{"formula": "Mo6Fe7 mu phase", "xc": "r²SCAN", "bulk modulus [GPa]": 188}
{"formula": "tetragonal CuHg2GaS4", "sg": "I-42m, no. 121", "xc": "r2SCAN+rVV10", "bulk modulus [GPa]": 73}
{"formula": "Ga4SnO8", "sg": "C2/m", "xc": "r²SCAN", "bulk modulus [GPa]": 165}
{"formula": "orthorhombic Ti3SiN", "sg": "Cmcm, no. 63", "xc": "r²SCAN", "bulk modulus [GPa]": 189}
{"formula": "monoclinic Cs2Sb3Te6", "sg": "C2/m, no. 12", "xc": "r2SCAN+rVV10", "bulk modulus [GPa]": 23}
{"formula": "Ti3O3N2", "sg": "Cmcm", "xc": "r²SCAN", "bulk modulus [GPa]": 198}
{"formula": "MnNiSi2", "sg": "P21", "xc": "r²SCAN", "bulk modulus [GPa]": 185}
{"formula": "rhombohedral Na5Ge2", "sg": "R-3m, no. 166", "xc": "r2SCAN+rVV10", "bulk modulus [GPa]": 23}
{"formula": "orthorhombic MnNi5", "sg": "Cmmm, no. 65", "xc": "r²SCAN", "bulk modulus [GPa]": 197}
{"formula": "rhombohedral Al6C3N2", "sg": "R-3m, no. 166", "xc": "r2SCAN+rVV10", "bulk modulus [GPa]": 179}
{"formula": "Y5Co5Ga", "sg": "Cmcm", "xc": "r2SCAN+rVV10", "bulk modulus [GPa]": 81}
{"formula": "Ti5Tl", "sg": "Cmmm", "xc": "r²SCAN", "bulk modulus [GPa]": 109}
{"formula": "Tl2Se3", "sg": "Cc", "xc": "r²SCAN", "bulk modulus [GPa]": 17}
{"formula": "orthorhombic Sc3Ni4Ge2Si2", "sg": "Immm, no. 71", "xc": "r²SCAN", "bulk modulus [GPa]": 145}
{"formula": "Cr6Re7", "sg": "R-3m", "xc": "r²SCAN", "bulk modulus [GPa]": 346}
{"formula": "orthorhombic Hf3C2O", "sg": "Immm, no. 71", "xc": "r²SCAN", "bulk modulus [GPa]": 236}